Computed values

1. trigonal Te (P3_221, No. 154), (0001)-oriented surface, film thickness 9.9 Å: r2SCAN mean distance to the nearest neighbour 2.773 Å, distance between the film's outermost nuclei 6.972 Å, shortest distance between two atoms 2.683 Å
2. monoclinic Sb2SeTe2 (Cm, No. 8), freestanding sheet, 1L nanosheet: rev-vdW-DF2 mean distance to the nearest neighbour 2.947 Å, height between the outermost atoms 7.384 Å, lattice constant a 4.197 Å, lattice constant b 7.266 Å
3. rhombohedral LuYPCl (R3m, No. 160), (11-20)-oriented surface, film thickness 7.8 Å: PBEsol mean distance to the nearest neighbour 2.661 Å, distance between the film's outermost nuclei 6.144 Å, shortest distance between two atoms 2.595 Å
4. hexagonal VN (vanadium nitride) (P6_3/mmc, No. 194), (11-20)-oriented surface, film thickness 5.5 Å: PBE mean distance to the nearest neighbour 1.924 Å, distance between the film's outermost nuclei 3.990 Å, shortest distance between two atoms 1.891 Å
5. B2 TiZn (Pm-3m, No. 221), (110)-oriented surface, film thickness 4.4 Å: PBEsol mean distance to the nearest neighbour 2.586 Å, distance between the film's outermost nuclei 3.025 Å, shortest distance between two atoms 2.528 Å
6. trigonal intermetallic Mn3Ni6InGa2 (P-3m1, No. 164), (10-10)-oriented surface, film thickness 10.8 Å: PBE mean distance to the nearest neighbour 2.453 Å, distance between the film's outermost nuclei 9.546 Å, shortest distance between two atoms 2.332 Å
7. cerussite (PbCO3), (010)-oriented surface, film thickness 5.2 Å: PBE mean distance to the nearest neighbour 1.513 Å, distance between the film's outermost nuclei 4.601 Å, shortest distance between two atoms 1.258 Å
8. trigonal ZrTaCN (P3m1, No. 156), (11-20)-oriented surface, film thickness 4.7 Å: PBE mean distance to the nearest neighbour 2.074 Å, distance between the film's outermost nuclei 3.129 Å, shortest distance between two atoms 2.003 Å
9. TiAl2 (Cmmm), (100) surface, 3.9 Å film: PBE mean distance to the nearest neighbour 2.777 Å, distance between the film's outermost nuclei 2.161 Å, shortest distance between two atoms 2.740 Å
10. HfO2 (Pca21), (100) surface, 10.4 Å film: PBEsol mean distance to the nearest neighbour 2.002 Å, distance between the film's outermost nuclei 10.13 Å, shortest distance between two atoms 1.961 Å
11. monoclinic Sn2GeSe6 (C2/m, No. 12), freestanding sheet, 2-layer slab: PBE+D3(BJ) mean distance to the nearest neighbour 2.644 Å, height between the outermost atoms 9.194 Å, mean spacing of the layers 5.941 Å
12. rock-salt InP, (001)-oriented surface, film thickness 11.1 Å: PBE mean distance to the nearest neighbour 2.721 Å, distance between the film's outermost nuclei 8.366 Å, shortest distance between two atoms 2.714 Å
13. Rh, (111)-oriented surface, film thickness 4.4 Å: PBE mean distance to the nearest neighbour 2.649 Å, distance between the film's outermost nuclei 2.139 Å, shortest distance between two atoms 2.649 Å
14. D019 MoCo3, (0001)-oriented surface, film thickness 6.1 Å: PBE mean distance to the nearest neighbour 2.475 Å, distance between the film's outermost nuclei 4.015 Å, shortest distance between two atoms 2.469 Å
15. Cs2Rb (Fmmm), (010) surface, 7.5 Å film: PBEsol mean distance to the nearest neighbour 5.003 Å, distance between the film's outermost nuclei 3.976 Å, shortest distance between two atoms 4.862 Å
16. AlB2 (aluminum boride), (11-20) thin film, approximately 8 Å thick, with Mg on the outermost Al sites: PBEsol mean distance to the nearest neighbour 1.885 Å, height between the outermost atoms 6.683 Å, distance from a replaced site to the nearest atom of the rest of the film 2.474 Å
17. monoclinic InScAl2O6 (indium scandium aluminum oxide) (P2_1/c, No. 14), (010)-oriented surface, film thickness 5.1 Å: PBE mean distance to the nearest neighbour 1.857 Å, distance between the film's outermost nuclei 4.089 Å, shortest distance between two atoms 1.736 Å
18. Hf2ZrS6 (hafnium zirconium sulfide), freestanding sheet: PBEsol mean distance to the nearest neighbour 2.528 Å, height between the outermost atoms 2.899 Å, lattice constant a 3.606 Å, lattice constant b 18.73 Å, mean distance from S to its 3 nearest neighbours 2.534 Å
19. orthorhombic HgGeSe2 (Pmn2_1, No. 31), (100)-oriented surface, film thickness 3.9 Å: PBEsol mean distance to the nearest neighbour 2.484 Å, distance between the film's outermost nuclei 3.178 Å, shortest distance between two atoms 2.382 Å
20. rhombohedral ScAlN2 (scandium aluminum nitride) (R-3m, No. 166), (11-20)-oriented surface, film thickness 7.6 Å: PBEsol mean distance to the nearest neighbour 2.011 Å, distance between the film's outermost nuclei 6.133 Å, shortest distance between two atoms 1.939 Å
21. rhombohedral HgZnTe2 (mercury zinc telluride) (R3m, No. 160), (11-20)-oriented surface, film thickness 6.8 Å: PBE mean distance to the nearest neighbour 2.689 Å, distance between the film's outermost nuclei 5.088 Å, shortest distance between two atoms 2.627 Å
22. tetragonal IrCoNiSi6 (iridium cobalt nickel silicide) (I4mm, No. 107), (100)-oriented surface, film thickness 7.7 Å: PBE mean distance to the nearest neighbour 2.328 Å, distance between the film's outermost nuclei 6.112 Å, shortest distance between two atoms 2.264 Å
23. trigonal AlScO3 (aluminum scandium oxide) (P3m1, No. 156), freestanding sheet, 3-layer slab: PBE+D3(BJ) mean distance to the nearest neighbour 1.861 Å, height between the outermost atoms 18.10 Å, mean spacing of the layers 6.851 Å
24. monoclinic Cd3HgTe4 (cadmium mercury telluride) (Cm, No. 8), (010)-oriented surface, film thickness 4.6 Å: PBEsol mean distance to the nearest neighbour 2.740 Å, distance between the film's outermost nuclei 2.831 Å, shortest distance between two atoms 2.737 Å
25. monoclinic intermetallic MoFeAl6 (C2/m, No. 12), (010)-oriented surface, film thickness 9.1 Å: PBEsol (remark: doubtful) mean distance to the nearest neighbour 2.550 Å, distance between the film's outermost nuclei 7.853 Å, shortest distance between two atoms 2.361 Å
26. rhombohedral Cr2Se2Te (R3m, No. 160), freestanding sheet, 3-layer slab: rev-vdW-DF2 mean distance to the nearest neighbour 2.583 Å, height between the outermost atoms 24.27 Å, mean spacing of the layers 9.093 Å
27. tetragonal intermetallic MoNi4 (I4/m, No. 87), (110)-oriented surface, film thickness 4.1 Å: PBE mean distance to the nearest neighbour 2.465 Å, distance between the film's outermost nuclei 3.087 Å, shortest distance between two atoms 2.462 Å
28. monoclinic MoSSe (Cm, No. 8), freestanding sheet, 4-layer slab: r2SCAN+D3(BJ) mean distance to the nearest neighbour 2.439 Å, height between the outermost atoms 22.53 Å, mean spacing of the layers 6.372 Å
29. tetragonal TlSe (I4/mcm), (101) surface, 5.4 Å film: r2SCAN mean distance to the nearest neighbour 2.798 Å, distance between the film's outermost nuclei 2.795 Å, shortest distance between two atoms 2.674 Å
30. orthorhombic intermetallic Fe5CoNi2 (Cmm2, No. 35), (010)-oriented surface, film thickness 9.6 Å: PBEsol mean distance to the nearest neighbour 2.398 Å, distance between the film's outermost nuclei 7.808 Å, shortest distance between two atoms 2.332 Å
31. monoclinic intermetallic Ag3In (C2/m, No. 12), (100)-oriented surface, film thickness 10.1 Å: PBE mean distance to the nearest neighbour 2.919 Å, distance between the film's outermost nuclei 8.174 Å, shortest distance between two atoms 2.883 Å
32. D022 TaAl3, (100)-oriented surface, film thickness 15.3 Å: PBEsol mean distance to the nearest neighbour 2.695 Å, distance between the film's outermost nuclei 13.45 Å, shortest distance between two atoms 2.644 Å